First-principles data

compound, system, theory, remark, result, experimental value
Sc (0001)/TaN-ended ε-TaN-structured TaN (0001) interface, -, r2SCAN+rVV10, -, interfacial distance 1.66 Å, -
HfH2/β-Ga2O3 (001) stack, -, r2SCAN with HSE06 band edges, this method failed its lab check, Schottky barrier height for electrons -0.02 eV; Schottky barrier height for holes 4.20 eV, -
IrO2 (110)/Mo3Al2C (100) interface, -, r2SCAN+rVV10, -, W_sep 3.78 J m-2; shortest nearest-neighbour distance across the interface 1.42 Å; V_CPD 1.69 eV, -
a-Mg0.7Al0.3O1.15 deposited on 1L MoS2, -, r²SCAN, a learned potential made the glass; this method failed its lab check, mass density of the insulator 2.891 g/cm3; electronic dielectric constant of the gate insulator 2.761, -
GaSe (0001) (P6_3/mmc) contacted by SrPd2 (111), -, r2SCAN+rVV10 with HSE06 band edges, this method failed a lab check: a barrier's change between two metals on one substrate, Schottky barrier height for electrons 0.17 eV; Schottky barrier height for holes 1.62 eV, -
P substituting for As at the TiN(001)/In0.5Ga0.5As(001) interface, 1.44 x 10^14 cm^-2, HSE, the Fermi level reaches a band edge; an idealized interface; the same calculation in r2SCAN failed its lab check on Si and Ge, electron barrier height -0.25 eV; p-type Schottky barrier height 0.88 eV, -
ScGa/Ge (100) stack, -, r2SCAN with HSE06 band edges, this method failed its lab check, Schottky barrier height for electrons 0.30 eV; Schottky barrier height for holes 0.35 eV, -
P6422 TaSi2(10-10) on P21/m ZrSe3(001), -, r2SCAN+rVV10, -, shortest nearest-neighbour distance across the interface 2.60 Å; interface dipole Δ -1.18 eV, -
PdSn4/Ge (100) stack, -, r2SCAN with HSE06 band edges, this method failed its lab check, Schottky barrier height for electrons 0.70 eV; Schottky barrier height for holes -0.04 eV, -
RhO2/SiGe (100) stack, -, r²SCAN, -, interface energy per unit area -5.00 J m-2, -
Pm-3n Nb3Ge(110) on P-4m2 HgCdTe2(112) [zincblende (110)], -, r2SCAN+rVV10, this method failed a lab check: work of separation, W_sep 2.56 J m-2, -
Ir3Sn–a-ZrO2 interface, -, r2SCAN with HSE06 band edges, a learned potential made the glass; doubtful, Schottky barrier height for holes 3.416 eV, -
TiNiSn (100)/monoclinic Al2O3 (100), -, r2SCAN+rVV10 with HSE06 band edges, -, valence band offset ΔEv (positive if lower in Al2O3) 3.97 eV; conduction band offset ΔEc (positive if lower in Al2O3) -2.07 eV, -
RhSi/ZnS (110) stack, -, r2SCAN with HSE06 band edges, this method failed a lab check: a barrier's change between two contacts on one III–V crystal; this method failed a lab check: a barrier's change between two nitrides or other such compounds on Si or Ge, Schottky barrier height for electrons 1.54 eV; Schottky barrier height for holes 1.82 eV, -
Ge/AlAs interface grown on Ge(110), -, HSE06 with spin–orbit coupling, -, valence band offset ΔEv (positive if lower in AlAs) 1.257 eV; theoretical bandgap of Ge 0.716 eV; theoretical bandgap of AlAs 1.967 eV, the interface of Ge with AlAs: valence band offset 0.95 eV (Ge's edge is the higher)
Sb (0001)/PrPt2 (111) interface, -, r2SCAN+rVV10, -, W_sep 1.64 J m-2; shortest nearest-neighbour distance across the interface 2.49 Å; V_CPD 0.04 eV, -